Calculated properties

amorphous InGaZnO4 (cooled at 270 K/ps), Zn atom (bonded to 4 O at 1.89 to 2.08 Å), defect-free, quenched sample 6 by r²SCAN with semicore states (remark: such values missed their lab check; a learned potential made the glass; the sign means little, as η is near 1) → quadrupole coupling C_Q of ⁶⁷Zn 35.9 MHz